First-principles data

[MACE-MPA-0 (machine-learned potential)] LaFe2Ge2 (I4/mmm, #139), under uniaxial strain of -0.8% in the [100] direction: lowest zone-center optical phonon frequency (negative if imaginary) = 84.83 cm⁻¹
[PBEsol] GeSiC (P3m1, #156), under uniaxial strain of -2% in the [0001] direction: lowest zone-center optical phonon frequency (negative if imaginary) = 78.50 cm⁻¹
[r2SCAN] ordered Hf0.5Ti0.5SiS4 (I-4m2, #119), -2.25% strain along [100], no Poisson relaxation: lowest zone-center optical phonon frequency (negative if imaginary) = -61.20 cm⁻¹, average high-frequency dielectric constant = 9.629, orientationally averaged refractive index in the long-wavelength limit = 3.103
[HSE06] BaSnF6 (Fm-3m): lowest zone-center optical phonon frequency (negative if imaginary) = 18.90 cm⁻¹
[PET-OMat-S (machine-learned potential)] GaAl3As2Sb2 (P3m1), +1.12% shear strain between [0001] and [11-20]: lowest zone-center optical phonon frequency (negative if imaginary) = 40.93 cm⁻¹
[r2SCAN] LiNaZnS2 (C2/c, #15): lowest zone-center optical phonon frequency (negative if imaginary) = 70.92 cm⁻¹, average high-frequency dielectric constant = 3.591, orientationally averaged refractive index in the long-wavelength limit = 1.895
[PET-OMat-S (machine-learned potential)] Pb3HgS2Te2 (P3m1), on the lattice of Cd3HgS2Te2: lowest zone-center optical phonon frequency (negative if imaginary) = -25.67 cm⁻¹
[rev-vdW-DF2] CaAl2Te4 (I422, #97): lowest zone-center optical phonon frequency (negative if imaginary) = 50.71 cm⁻¹
[MEAM (force field)] Mn3FeNi2 (P4/mmm, #123), under biaxial strain of -1.5% in the (110) plane: lowest zone-center optical phonon frequency (negative if imaginary) = 129.2 cm⁻¹
[PET-MAD-S 1.6+D3(BJ) (machine-learned potential)] KTaN2 (I-42d): lowest zone-center optical phonon frequency (negative if imaginary) = 83.06 cm⁻¹
[PBEsol] RbTlPdF3Br (Pm, #6), under biaxial strain of -1% in the (001) plane: lowest zone-center optical phonon frequency (negative if imaginary) = 31.64 cm⁻¹, average high-frequency dielectric constant = 3.452, orientationally averaged refractive index in the long-wavelength limit = 1.858
[PBEsol] ordered Cd2Sn0.5Ge0.5O4 (C2/m, #12), under biaxial strain of +1.5% in the (010) plane, other dimensions fixed: lowest zone-center optical phonon frequency (negative if imaginary) = 57.43 cm⁻¹
[PBEsol] PbMg4SeTe4 (I4/mmm, #139): lowest zone-center optical phonon frequency (negative if imaginary) = 31.26 cm⁻¹
[PET-MAD-S 1.6 (machine-learned potential)] SnGe4C (P3m1, #156): lowest zone-center optical phonon frequency (negative if imaginary) = 44.96 cm⁻¹
[PET-OMat-S (machine-learned potential)] Au3Ag2In (P-6m2, #187): lowest zone-center optical phonon frequency (negative if imaginary) = 32.34 cm⁻¹
[MACE-MPA-0 (machine-learned potential)] Na2MnSnI6 (R3, #146): lowest zone-center optical phonon frequency (negative if imaginary) = 35.23 cm⁻¹
[PBEsol] IrGe2 (Pnnm, #58): lowest zone-center optical phonon frequency (negative if imaginary) = 56.31 cm⁻¹
[PBEsol] NaIrS2 (P-3m1, #164): lowest zone-center optical phonon frequency (negative if imaginary) = 116.7 cm⁻¹
[PBEsol] ordered LaP0.5Sb0.5 (P4/mmm, #123): lowest zone-center optical phonon frequency (negative if imaginary) = 64.29 cm⁻¹
[LDA] TiV4W (F-43m): lowest zone-center optical phonon frequency (negative if imaginary) = 161.5 cm⁻¹
[r²SCAN+D3(BJ)] TlSiS3 (P-31m, #162), under biaxial strain of +1.5% in the (0001) plane: lowest zone-center optical phonon frequency (negative if imaginary) = 28.34 cm⁻¹
[SevenNet-l3i5 (machine-learned potential)] VHfCN (I41md): lowest zone-center optical phonon frequency (negative if imaginary) = -122.6 cm⁻¹
[rev-vdW-DF2] YB6 (Pm-3m): lowest zone-center optical phonon frequency (negative if imaginary) = 115.1 cm⁻¹
[PBEsol] CuZn3Te4 (P-43m, #215), under biaxial strain of -1% in the (110) plane: lowest zone-center optical phonon frequency (negative if imaginary) = 53.73 cm⁻¹
[HSE06] KAgSe (P4/nmm, #129), shear strain of +3.6% between the [001] and [110] directions: lowest zone-center optical phonon frequency (negative if imaginary) = 50.42 cm⁻¹
[PBEsol] NaAgGa2Te4 (I-4, #82), under biaxial strain of -1.5% in the (001) plane: lowest zone-center optical phonon frequency (negative if imaginary) = 19.00 cm⁻¹
[MACE-MPA-0 (machine-learned potential)] LaGa2AlSb4 (C2/m, #12), cell parameters taken from InGa2AlSb4: lowest zone-center optical phonon frequency (negative if imaginary) = 34.31 cm⁻¹
[PET-OMat-S (machine-learned potential)] SrFeCoSi2 (I-4m2, #119), under biaxial strain of +2.25% in the (001) plane, other dimensions fixed: lowest zone-center optical phonon frequency (negative if imaginary) = 133.9 cm⁻¹
[MACE-MPA-0 (machine-learned potential)] ordered Si0.25Ge0.75 (R3m, #160), under biaxial strain of +1.5% in the (0001) plane: lowest zone-center optical phonon frequency (negative if imaginary) = 58.76 cm⁻¹
[HSE06] Pd2Cd5Ag (Cmmm, #65): lowest zone-center optical phonon frequency (negative if imaginary) = 24.97 cm⁻¹
[PBEsol] TiNbNi (I4mm, #107): lowest zone-center optical phonon frequency (negative if imaginary) = 148.2 cm⁻¹
[LDA] zincite (ZnO), shear strain of +4.5% between the [1-100] and [11-20] directions: lowest zone-center optical phonon frequency (negative if imaginary) = 86.37 cm⁻¹